Simulation summary

Within AM05, YCo5 (space group P6/mmm) is found to have an average DOS within approximately ±0.2 eV of the Fermi level of 1.512 states/eV per atom, a spin polarization near the Fermi level of -78.05 % and a maximum atom-resolved spin moment of 1.554 Bohr magnetons. Measurements on it find an ordered moment of 1.74 μB (CaCu5 type, for Co, neutron diffraction).
CaBa₄Te₅ (space group R3̄m) (biaxial ε∥ = +3%, (0001) plane) was studied in DFT-HSE06, where its εzz (z normal to the (0001) plane) equals -2.878 %.
Within MACE-MPA-0+D3(BJ) (machine-learned potential), Ga₃AlTeSeS₂ (space group P1) (P1 atomic arrangement with 0% mixed pairs) is found to have an energy per atom referenced to the Cm atomic arrangement of 30.81 meV atom⁻¹.
Within DD-RSH-CAM, ZrSrSbAsO₈ (space group Cm) is found to have a calculated bandgap of 6.9 eV.